First-principles data

the aqueous cleavage of the Zn-O bond of Zn(OH)(H2O)2-OSn(OH)3 (a cluster model of an oxide of In, Ga, Zn or Sn, such as IGZO or ITO) by H2O2 (keeping its O-O bond), 3 further explicit waters, etchant at 1 mol/L, a path on which the metal first binds the new group / PBE0-D3(BJ)/SMD//B3LYP-D4 (remark: this method missed its lab check; includes the metal's uptake of water; the metal may hold too few waters; forms with a further bridge, which can be much lower, were left out) / free energy of the pre-reaction complex with respect to the isolated reactants at 25 °C: -67.8 kJ mol⁻¹ / Gibbs free energy change at 25 °C from the separated reactants to transition state 1 (Zn-O bond-forming step): -47.6 kJ mol⁻¹ / Gibbs energy with respect to the infinitely separated reactants of the intermediate with the bond intact and a new group other than water coordinated to the metal at 25 °C: -57.0 kJ mol⁻¹ / Gibbs energy of the second transition state relative to the separated reactants (2 Zn-O bonds break, 25 °C): -36.2 kJ/mol / Gibbs energy ΔG of the post-reactive complex relative to the reactants at infinite separation (25 °C): -48.1 kJ mol⁻¹
Mo(110) (clean surface), Mo(CO)6 adsorbed on a full inhibitor layer of pivalic acid (bound by tBuCOOH → C5H9O* + O* + ½ H2; 2.6 per nm²), less one molecule per cell,, 1.54 nm² cell / transition-state theory on optB88-vdW//r²SCAN+rVV10 (remark: not checked against measurements; with estimated vibrations) / Arrhenius parameter Ea of molecular desorption at 250 °C: 1.04 eV / base-10 logarithm of the rate constant for desorption of the intact molecule in s⁻¹ at 150 °C: 8.1 / base-10 logarithm of the rate constant for desorption of the intact molecule in s⁻¹ at 250 °C: 10.5 / base-10 logarithm of the rate constant for desorption of the intact molecule in s⁻¹ at 350 °C: 12.1
Si, interstitial Au, charge +1, no free-carrier scattering, 1e20 defects/cm³ / r²SCAN + T-matrix and Boltzmann transport (remark: this method missed its lab check on dopants that give free carriers; rough, as an atom is too loosely held to be harmonic) / 300 K lattice thermal conductivity with phonon MFPs boundary-limited to 20 nm: 12.3 W/(m K) / 300 K lattice thermal conductivity with phonon MFPs boundary-limited to 100 nm: 22.0 W/(m K) / 300 K lattice thermal conductivity with phonon MFPs boundary-limited to 1000 nm: 30.2 W/(m K)
RhCl(CO)2 adsorbed on Rh(111) precovered with 3.0 Cl per nm², 1.01 nm² cell / rev-vdW-DF2 / nearest-neighbor distance from adsorbate Rh to surface Rh: 2.55 Å / smallest bond length between C of the adsorbate and Rh of the surface: 1.95 Å / smallest bond length between Cl of the adsorbate and Rh of the surface: 2.43 Å / Rh-C bond length of the adsorbed species: 2.01 Å / C-O bond length of the adsorbed species: 1.18 Å / Rh-Cl bond length of the adsorbed species: 2.45 Å